Calculated properties

InY3 (P63/mmc) / DFT (PBEsol) / bulk modulus K: 53 GPa
Gd3Ga (Pm-3m) / r2SCAN meta-GGA / bulk modulus K: 49 GPa
Hf2CaP3 (P-3m1) / r2SCAN meta-GGA / bulk modulus K: 106 GPa
Sr8ZnMn3Ge8O4S24 (I-4) / r2SCAN meta-GGA / bulk modulus K: 47 GPa
Tm3InN (Pm-3m) / r2SCAN meta-GGA / bulk modulus K: 102 GPa
Bi2TcY6 (P-62m) / r2SCAN meta-GGA / bulk modulus K: 62 GPa
Fe8Mn (Fmmm) / r2SCAN meta-GGA / bulk modulus K: 130 GPa
Nb8TiLu7C16 (P-1) / r2SCAN meta-GGA / bulk modulus K: 223 GPa
CuPbAgTe3 (P21/m) / r2SCAN+rVV10 / bulk modulus K: 41 GPa
OsZrSi (P-62m) / r2SCAN meta-GGA / bulk modulus K: 225 GPa
ordered Bi2Te1.5Se1.5 (Cm) / r2SCAN+rVV10 / bulk modulus K: 30 GPa
Ta2Ba2O7 (Imma) / r2SCAN meta-GGA / bulk modulus K: 156 GPa